{"compound": "RbTlZn2P2", "space_group": "P-3m1", "method": "r²SCAN", "elastic stiffness constant C33 [GPa]": 57.35, "elastic stiffness constant C44 [GPa]": 18.88, "Poisson's ratio (Voigt–Reuss–Hill average)": 0.236, "polycrystalline longitudinal sound velocity [km/s]": 3.905, "transverse elastic wave velocity in the polycrystal [km/s]": 2.294, "Debye temperature derived from elastic moduli [K]": 259.6}
{"compound": "NbRu₃", "space_group": "No. 139", "method": "r²SCAN", "atomic volume [A^3/atom]": 15}
{"compound": "CHg₂LaOs₂", "space_group": "No. 123", "system": "keeping the LaOs₂Zn₂C lattice", "method": "r2SCAN+SOC", "calculated VBM–CBM gap [eV]": 0.0}
{"compound": "Ag2Ni5", "space_group": "I4/mmm", "method": "PET-OMat-S (machine-learned potential)", "atomic volume [A^3/atom]": 13}